[PET-OMat-S (machine-learned potential)] Mg₃ZnO₄ (Imm2), external pressure of 8 GPa: mean lattice thermal conductivity at 300 K = 28.42 W/(m K), mean lattice thermal conductivity at 300 K with a single isotope of each element = 29.70 W/(m K)
[PET-OMAD-S (machine-learned potential)] ZnHgSTe (Pmm2): volume = 26.2 Å³/atom
[SCAN] Ga₂Al₂PSb₂As (C2): computed band gap = 1.01 eV
[HISS] TaNbPt2Au8 (C2/m): computed band gap = 0.00 eV
[GGA-PBEsol] Cu3Au-type ZrPt₃: density of states within about 0.4 eV of the Fermi level = 0.283 states/eV per atom, shear modulus (Hill average) = 118.2 GPa, Young's modulus (Hill average) = 306.6 GPa, elastic constant C11 = 376.2 GPa, elastic constant C12 = 189.3 GPa, elastic constant C44 = 138.2 GPa
[BEEF-vdW] LiS₈ (C2/m): density of states within about 0.4 eV of the Fermi level = 0.300 states/eV per atom
[GGA-PBEsol] K₂MnCl₄Br₂ (I4/mmm), (001) in-plane biaxial strain of +1.2%: volume = 26.4 Å³/atom
[rVV10] Ge₂Bi₂S₅ (R3m): elastic constant C44 = 11.00 GPa, Poisson's ratio (Hill average) = 0.319
[HSE12] Sc₄AsS₃ (I4/mmm): volume = 18.1 Å³/atom
[r²SCAN+SOC] B2 LuZn (Pm3̄m): density of states within about 0.2 eV of the Fermi level = 0.635 states/eV per atom, mean Fermi velocity = 5.218 10⁵ m/s
[r2SCAN meta-GGA] RbTlBa2Br6 (R3): lowest optical phonon at the zone centre (negative if imaginary) = 33.01 cm⁻¹, mean electronic relative permittivity = 2.806, long-wavelength refractive index (mean over directions) = 1.675, birefringence (extraordinary less ordinary index) = -0.022
[r2SCAN meta-GGA] Ti₂Rh₂AsP (P4̄m2): volume = 16.2 Å³/atom